DFT results

Ru2NbAl (Fm-3m), (111) surface, ending in half a plane of Nb over Ru
functional: DFT-r2SCAN
work function φ: 3.42 eV

NiSi64 (100) (P-43m, cubic), 8 Si termination above 8 Si, 8 Si, 8 Si, 8 Si, 8 Si and 8 Si
functional: DFT-r2SCAN
work function φ: 5.01 eV

Al3CuY8 (0001) (P63mc, hexagonal), half a plane of Y termination above 3 Y and 3 Al
functional: DFT-r2SCAN
work function φ: 2.98 eV

Sn5Te6 (10-11) (R-3m, rhombohedral), half a plane of Sn termination above Te, Te, Sn, Te and Sn
functional: r2SCAN+rVV10
work function φ: 4.53 eV

FeCoGa (I4mm), (101) surface, ending in Co over Ga
functional: DFT-r2SCAN
work function φ: 4.08 eV

FeTa8 (100) (I4/mmm, tetragonal), 3 Ta termination above Ta2Fe
functional: DFT-r2SCAN
work function φ: 3.90 eV

Bi3Rh (100) (Pnma, orthorhombic), Bi termination above RhBi
functional: r2SCAN+rVV10
work function φ: 4.07 eV

ScRhAs (P-62m), (10-10) surface, ending in half a plane of Rh over ScRhAs
functional: DFT-r2SCAN
work function φ: 4.14 eV

YPd5Al2 (I4/mmm), (001) surface, ending in 2 Pd over Al
functional: DFT-r2SCAN
work function φ: 4.68 eV

Heusler Ru2MnGa (Fm-3m), (111) surface, ending in half a plane of Ga over Ru
functional: DFT-r2SCAN
work function φ: 4.59 eV

Y3Ge7 (001) (Cmmm, orthorhombic), 5 Ge termination above Y3Ge2
functional: DFT-r2SCAN
work function φ: 4.81 eV

thiospinel Ti2CuS4 (111), Ti termination above Cu
functional: DFT-r2SCAN
work function φ: 3.24 eV

FeSi-type RuGe (111), Ge termination above Ru
functional: DFT-r2SCAN
work function φ: 4.61 eV

Nb8La3O24 (001) (C2/m, monoclinic), La3O4 termination above 8 O
functional: DFT-r2SCAN
work function φ: 1.66 eV

NiSi (nickel monosilicide) (Pmmn, orthorhombic), (010) face, NiSi termination above NiSi
functional: DFT-r2SCAN
work function φ: 4.95 eV
lab value: NiSi (Pnma): work function = 4.82 eV

Y8SiTe4Se3 (0001) (R-3m, rhombohedral), 4 Y termination above SiSe3
functional: r2SCAN+rVV10
work function φ: 3.77 eV

CdCuPr (0001) (P-62m, hexagonal), Cu2Cd3 termination above Pr3Cu
functional: DFT-r2SCAN
work function φ: 3.92 eV

InAuNd (11-21) (P-62m, hexagonal), half a plane of AuIn termination above Nd
functional: DFT-r2SCAN
work function φ: 3.69 eV

Os4NdP12 skutterudite (110), 2 P termination above Os2P2
functional: DFT-r2SCAN
work function φ: 4.85 eV

Y5Sb3 (10-11) (P63/mcm, hexagonal), 2 Y termination above Sb
functional: r2SCAN+rVV10
work function φ: 3.01 eV

gamma′-GaNi3 (110), half a plane of NiGa termination above 2 Ni
functional: DFT-r2SCAN
work function φ: 4.64 eV

InIrTb (0001) (P-62m, hexagonal), Tb3Ir termination above Ir2In3
functional: DFT-r2SCAN
work function φ: 3.24 eV

ZnAuCaSi2 (101) (I-4m2, tetragonal), Zn termination above Si
functional: DFT-r2SCAN
work function φ: 4.51 eV

Sn5Zn2Hg3Cu10S20 (11-4) (C2, monoclinic), Hg3Zn2Sn5S10 termination above Cu10S10
functional: DFT-r2SCAN
work function φ: 5.26 eV